We ran DD-r2SCANH on a neutral Ga vacancy (site 1 of 2) in trigonal ScInGaN3 in P3m1 (36-atom cell) and found that its calculated maximum gap around the Fermi energy is 0.889 eV, its calculated ε(lowest unoccupied) − ε(highest occupied) is 0.889 eV, its net spin magnetisation per cell is 3 μ_B and its max. atomic spin moment ms is 0.686 μ_B.
We ran DFT-r2SCAN on a substitutional As impurity at the Si site (site 2 of 3) in tetragonal GeSi6 in I41/amd (8.33% As) and found that its calculated maximum gap around the Fermi energy is 0.285 eV and its calculated ε(lowest unoccupied) − ε(highest occupied) is 0.000 eV.
When a neutral Se self-interstitial in triclinic K2B2Se7 in P-1 (44-atom cell) is calculated with r2SCAN+D3(BJ), the calculated maximum gap around the Fermi energy is 1.749 eV and the calculated ε(lowest unoccupied) − ε(highest occupied) is 1.749 eV.
In the lab, undoped BP (zinc blende, F-43m) shows a band gap of 2.0 eV. When a substitutional Cd impurity at the B site in zinc-blende BP in F-43m (1 in 27) is calculated with DFT-HSE06, the calculated maximum gap around the Fermi energy is 1.198 eV and the calculated ε(lowest unoccupied) − ε(highest occupied) is 0.000 eV.
We ran DFT-PBEsol on a substitutional As impurity at the Te site (site 6 of 6) in triclinic Cd2ZnTe3 in P1 (1 in 12) and found that its calculated maximum gap around the Fermi energy is 0.619 eV and its calculated ε(lowest unoccupied) − ε(highest occupied) is 0.000 eV.
In the lab, undoped Tl6SI4 (P4/mnc) shows a band gap of 2.1 eV. We ran DFT-HSE06 on a substitutional In impurity at the Tl site (site 1 of 2) in tetragonal Tl6SI4 in P4/mnc (1 in 24) and found that its calculated maximum gap around the Fermi energy is 2.142 eV and its calculated ε(lowest unoccupied) − ε(highest occupied) is 2.142 eV.
When a substitutional Bi impurity at the Te site in tetragonal CdHg2SeTe2 in I-4m2 (1 in 10) is calculated with HISS (remark: doubtful: the cell isn't fully relaxed), the calculated maximum gap around the Fermi energy is 0.377 eV, the calculated ε(lowest unoccupied) − ε(highest occupied) is 0.377 eV, the net spin magnetisation per cell is 1 μ_B and the max. atomic spin moment ms is 0.250 μ_B.
We ran DFT-PBEsol on a substitutional Lu impurity at the Sr site in orthorhombic SrO2 in Cmcm (1 in 12) and found that its calculated maximum gap around the Fermi energy is 1.801 eV and its calculated ε(lowest unoccupied) − ε(highest occupied) is 0.780 eV.